{"formula": "calcium metagermanate (CaGeO3)", "sg": "I41/a", "xc": "TASK", "theoretical energy difference ΔE_g between the smallest direct and fundamental band gaps in TASK [eV]": 0.07}
{"formula": "P4S10", "sg": "R3c", "xc": "TASK", "theoretical energy difference ΔE_g between the smallest direct and fundamental band gaps in TASK [eV]": 0.00}
{"formula": "Ca2SnS4", "sg": "I-42d", "xc": "TASK", "theoretical energy difference ΔE_g between the smallest direct and fundamental band gaps in TASK [eV]": 0.00}
{"formula": "AcAg3Sc2O6", "sg": "P63/mcm", "xc": "TASK", "theoretical energy difference ΔE_g between the smallest direct and fundamental band gaps in TASK [eV]": 0.00}
{"formula": "P2SeS4", "sg": "C2", "xc": "TASK", "theoretical energy difference ΔE_g between the smallest direct and fundamental band gaps in TASK [eV]": 0.09}